| Crystal | Space group | Case | Theory | Computed band gap [eV] |
|---|---|---|---|---|
| barium strontium chloride (BaSr2Cl6) | P-6 | under biaxial strain of -4.5% in the (0001) plane, other dimensions fixed | HSE06@PBE | 6.04 |
| barium lead phosphide (Ba2PbP2) | Cmc21 | using the Ba2PbAs2 cell parameters | PBE0@PBE | 1.24 |
| Al2NP | P-6m2 | - | HSE06 | 1.28 |
| ordered Cs0.5K0.5Cl0.5I0.5 | R3m | applied [1-100]–[0001] shear of +1.12% | HSE06@PBE | 4.71 |
| lanthanum aluminum boride (La3AlB) | Pm-3m | - | LDA+SOC | 0.00 |
| Hg3SeTe2 | P3m1 | - | PBE | 0.00 |
| NiPdGe | P4/nmm | - | MS2 | 0.00 |
| magnesium manganese selenide (MgMn2Se4) | Fd-3m | ferromagnetic configuration | LDA | 0.00 |
| scandium titanium oxide (Sc2Ti2O7) | C2/m | uniaxial [100] strain of -0.75% | PBEsol | 3.62 |
| ordered Sn0.5Ge0.5O | P4/nmm | under biaxial strain of +1.5% in the (001) plane | HSE06@PBE | 1.73 |
| ordered Sn0.5Ge0.5O2 | Pnc2 | - | GW (G₀W₀@PBE) | 2.88 |
| lanthanum lutetium scandium oxide (LaLuSc2O6) | P-3m1 | under biaxial strain of -0.5% in the (0001) plane | r2SCAN | 3.55 |
| ordered AlAs0.5Sb0.5 | R3m | uniaxial [0001] strain of -1.5% | HSE06@PBE | 1.09 |
| ordered Mg0.25Cd0.5Zn0.25S | P3m1 | - | PBEsol | 1.45 |
| ordered Hf0.5Zr0.5S2 | C2/m | - | rev-vdW-DF2 | 0.81 |
| tantalum nitride (Ta4N) | Pm-3m | - | r2SCAN | 0.00 |